DFT results

We ran r2SCAN on a neutral Si vacancy defect (Vac(Si)) in Cr₂Si₂O₇ [C2/m] (33-atom cell) (remark: not the ground state) and found that its total spin magnetic moment of the cell is 14 Bohr magnetons and its max. atomic spin moment ms is 2.478 Bohr magnetons.
We ran N12 on Ag substituting for Si in Bi4Si3O12 [I-43d] (1 in 6) and found that its total spin magnetic moment of the cell is 0.999 Bohr magnetons and its max. atomic spin moment ms is 0.076 Bohr magnetons.
When Si on the N site (Si(N)) (6-fold site) in YZn₃N₃ [P6₃/mmc] (16.7% Si) is calculated with WC (remark: doubtful), the total spin magnetic moment of the cell is 0.000 Bohr magnetons and the max. atomic spin moment ms is 0.000 Bohr magnetons.
We ran PBEsol on Mg on the Sc site (Mg(Sc)) in scandium oxide fluoride [Fddd] (1 in 8) and found that its total spin magnetic moment of the cell is 1 Bohr magnetons and its max. atomic spin moment ms is 0.182 Bohr magnetons.
When Co on the Mn site (Co(Mn)) in a sheet of Ca₂MnI₆ (1 in 4) is calculated with r²SCAN+rVV10, the total spin magnetic moment of the cell is 18 Bohr magnetons and the max. atomic spin moment ms is 4.655 Bohr magnetons.
When Li on the Hg site (Li(Hg)) (site 2 of 2) in MgHgCdTe₃ [P3m1] (1 in 6) is calculated with PBEsol (remark: doubtful), the total spin magnetic moment of the cell is 0.108 Bohr magnetons and the max. atomic spin moment ms is 0.016 Bohr magnetons.
When a neutral In vacancy defect (Vac(In)) (4-fold site) in In₄SnO₈ [C2/m] (26-atom cell) is calculated with optB88-vdW, the total spin magnetic moment of the cell is 3 Bohr magnetons and the max. atomic spin moment ms is 0.777 Bohr magnetons.
When Cd on the Co site (Cd(Co)) (site 2 of 2) in cobalt pyroborate [P1̄] (1 in 8) is calculated with r2SCAN, the total spin magnetic moment of the cell is 21 Bohr magnetons and the max. atomic spin moment ms is 2.663 Bohr magnetons.
When Fe on the Si site (Fe(Si)) in Cu₂SiS₃ [Cmc2₁] (1 in 6) is calculated with TASK (remark: doubtful: the moment doesn't fit the electron count, so bands are partly filled on this k-mesh), the total spin magnetic moment of the cell is 4.204 Bohr magnetons and the max. atomic spin moment ms is 3.607 Bohr magnetons.
When Fe on the Pb site (Fe(Pb)) in α-plumbic oxide (25% Fe) is calculated with MS1, the total spin magnetic moment of the cell is 2.02 Bohr magnetons and the max. atomic spin moment ms is 1.635 Bohr magnetons.
When W on the Al site (W(Al)) in CaTi2O4-type magnesium aluminium oxide (1 in 12) is calculated with r2SCAN, the total spin magnetic moment of the cell is 3 Bohr magnetons and the max. atomic spin moment ms is 1.600 Bohr magnetons.
When Se on the Cl site (Se(Cl)) (1-fold site) in Rb₂PdHg₂Cl₈ [C2/m] (1 in 16) is calculated with r2SCAN, the total spin magnetic moment of the cell is 1 Bohr magnetons and the max. atomic spin moment ms is 0.351 Bohr magnetons.
When neutral antisite Ti on the vanadium sublattice (Ti(V)) in Ti₂VO₆ [P4₂/mnm] (36-atom cell) is calculated with vdW-DF2, the total spin magnetic moment of the cell is 3 Bohr magnetons and the max. atomic spin moment ms is 0.874 Bohr magnetons.
When In on the Se site (In(Se)) (site 2 of 2) in gamma-gallium monoselenide [R3m] (1 in 14) is calculated with rVV10 (remark: doubtful), the total spin magnetic moment of the cell is 0.396 Bohr magnetons and the max. atomic spin moment ms is 0.037 Bohr magnetons.
When Te on the B site (Te(B)) in silver tetracyanoborate [P4̄3m] (1 in 4) is calculated with PBEsol, the total spin magnetic moment of the cell is 1 Bohr magnetons and the max. atomic spin moment ms is 0.190 Bohr magnetons.
We ran PBEsol on neutral antisite P on the Al sublattice (P(Al)) in Ga₂AlBP₄ [P3m1] (32-atom cell) (remark: doubtful) and found that its total spin magnetic moment of the cell is 0.209 Bohr magnetons and its max. atomic spin moment ms is 0.037 Bohr magnetons.
We ran r²SCAN+rVV10 on Cl substituting for S (next to 3 Cr and 1 Mg) in Mg2InCr3S8 [R-3m] (1 in 16) (remark: not the ground state) and found that its total spin magnetic moment of the cell is 19 Bohr magnetons and its max. atomic spin moment ms is 3.138 Bohr magnetons.
When Sn on the Al site (Sn(Al)) (site 3 of 3) in In₃Al₃PAs₅ [R3] (1 in 6) is calculated with HSE06 (remark: doubtful), the total spin magnetic moment of the cell is 0.998 Bohr magnetons.
We ran r2SCAN on Ir on the Si site (Ir(Si)) in Si₂CN₄ [Aea2] (1 in 8) and found that its total spin magnetic moment of the cell is 1 Bohr magnetons and its max. atomic spin moment ms is 0.398 Bohr magnetons.
When Co substituting for Fe in LiFeAl2O6 [C2/m] (1 in 5) is calculated with r2SCAN (remark: not the ground state; doubtful: the cell isn't fully relaxed), the total spin magnetic moment of the cell is 14 Bohr magnetons and the max. atomic spin moment ms is 2.563 Bohr magnetons.
We ran r2SCAN on I on the Cl site (I(Cl)) in potassium hexachloromanganate(II) [Im3̄m] (1 in 18) and found that its total spin magnetic moment of the cell is 15 Bohr magnetons and its max. atomic spin moment ms is 4.571 Bohr magnetons.
When Co on the Si site (Co(Si)) in stannite Cu₂ZnSiTe₄ [I4̄2m] (1 in 4) is calculated with r²SCAN+rVV10 (remark: doubtful: the moment doesn't fit the electron count, so bands are partly filled on this k-mesh), the total spin magnetic moment of the cell is 2.154 Bohr magnetons and the max. atomic spin moment ms is 2.077 Bohr magnetons.
When Si on the As site (Si(As)) in InAsS₃ [Pnma] (1 in 8) is calculated with r²SCAN+D3(BJ) (remark: doubtful), the total spin magnetic moment of the cell is 0.333 Bohr magnetons and the max. atomic spin moment ms is 0.037 Bohr magnetons.
When Ba on the Cs site (Ba(Cs)) in ordered Cs₀.₅K₀.₅ClF [I4mm] (1 in 5) is calculated with PBEsol, the total spin magnetic moment of the cell is 1 Bohr magnetons and the max. atomic spin moment ms is 0.431 Bohr magnetons.